First-principles data

GFN1-xTB (tight binding) gives B2NP (R3m) (+1.6% biaxial strain in the (11-20) plane, other dimensions held) a computed band gap of 0.95 eV. GW (G0W0 from PBE) predicts that InGaAlN3 (P3m1) (+2.4% uniaxial strain along [0001]) has a computed band gap of 1.45 eV.